DFT results

PET-MAD-S 1.6 (machine-learned potential) predicts that the (110) surface plane of TiTaGe₂Si₂ (F222) (film 6.3 angstroms in thickness) has a surface energy γ of 1.8 J/m2.
DFT (LDA) gives the (100) surface plane of LaFe₂Si₂ (I4/mmm) (film 6.1 angstroms in thickness) (remark: doubtful) a surface energy γ of 2.4 J/m2.
DFT-PBEsol predicts that the (100) surface plane of tetragonal STO (I4/mcm) (film 5.5 angstroms in thickness) has a surface energy γ of 1.0 J/m2.
DFT-PBE predicts that the (11-20) surface plane of LaCu₂ (P6/mmm) (film 10.7 angstroms in thickness) (remark: doubtful: it includes the strain energy of another functional's geometry) has a surface energy γ of 1.1 J/m2.